Computed values

Li$_4$P$_2$Se$_6$ (C2/m) by r²SCAN+rVV10 => ΔH$_f$ -0.83 eV/atom
NH4C2HO4N6 (P21/c) by r²SCAN+rVV10 => ΔH$_f$ -0.16 eV/atom
D022 NbGa$_3$ by r²SCAN+rVV10 => ΔH$_f$ -0.37 eV/atom
ordered CsPt$_2$Ge$_{1.5}$Si$_{0.5}$ (Cmcm) by r²SCAN => ΔH$_f$ -0.53 eV/atom
RbSrLa(PO4)2 (P64) by r²SCAN => ΔH$_f$ -3.08 eV/atom
Al2GeSiS6 (Cc) by r²SCAN+rVV10 => ΔH$_f$ -0.86 eV/atom
W$_3$SeS$_5$ (Cm) by HSE06+D3 => ΔH$_f$ -0.86 eV/atom
TeS (P3$_2$21) by r²SCAN+rVV10 => ΔH$_f$ 0.05 eV/atom
Sc$_2$HTe (P4/nmm) by r²SCAN+rVV10 => ΔH$_f$ -0.83 eV/atom
Ni$_{17}$O$_{16}$ (R3m) by r²SCAN => ΔH$_f$ -0.95 eV/atom
Ca$_2$Pt(OH)$_2$S$_2$ (C2/m) by r²SCAN => ΔH$_f$ -1.73 eV/atom
WNiPt (P2$_1$/m) by r²SCAN => ΔH$_f$ -0.20 eV/atom
Mg3Cd5O8 (R-3m) by r²SCAN => ΔH$_f$ -1.83 eV/atom
beta-Be$_3$N$_2$ by r²SCAN => ΔH$_f$ -1.19 eV/atom [lab value: formation enthalpy -136.5 kcal/mol (β, hexagonal, 298 K)]
Cs5AgI4 (P4/m) by r²SCAN+rVV10 => ΔH$_f$ -1.40 eV/atom
BaSn$_2$P$_2$ (R-3m) by r²SCAN+rVV10 => ΔH$_f$ -0.61 eV/atom
NiIrP (F-43m) by r²SCAN => ΔH$_f$ -0.52 eV/atom
Ti$_3$CuAu$_2$ (P2$_1$/m) by r²SCAN => ΔH$_f$ -0.36 eV/atom
CsHf$_2$Te$_3$Se (R-3m) by r²SCAN+rVV10 => ΔH$_f$ -1.19 eV/atom
Mg$_2$TiB$_4$ (R-3m) by r²SCAN => ΔH$_f$ -0.53 eV/atom
Be$_4$ThN$_4$ (I4/mcm) by SCAN => ΔH$_f$ -1.34 eV/atom
SrHgMo2O8 (I-4) by r²SCAN+rVV10 => ΔH$_f$ -2.20 eV/atom
SrBeBiH (R-3m) by r²SCAN => ΔH$_f$ -0.55 eV/atom
Ag$_2$CdGeO$_4$ (I-42m) by r²SCAN => ΔH$_f$ -1.02 eV/atom